DFT results

When Ca$_4$LaO$_{10}$B$_3$ (Cm, No. 8) is calculated with DFT (PBE), the magnetic moment is 0.00 μB per atom.

When Ga$_3$Mn (Pm$\bar{3}$m, No. 221) is calculated with DFT (r2SCAN), the magnetic moment is 0.95 μB per atom.

When Pt$_9$Ca$_2$B$_4$ (P$\bar{3}$m1, No. 164) is calculated with DFT (r2SCAN), the magnetic moment is 0.00 μB per atom.

We ran r2SCAN+rVV10 on monoclinic MnSb$_2$S$_4$ and found that its magnetic moment is 0.00 μB per atom.